DFT results

InSe in R3m, sheet, 3 layers by LDA → ionization energy 5.70 eV
tetragonal CaNiP2Zn in I-4m2, no. 119 by PET-OMat-S (machine-learned potential) → E_form -0.61 eV/atom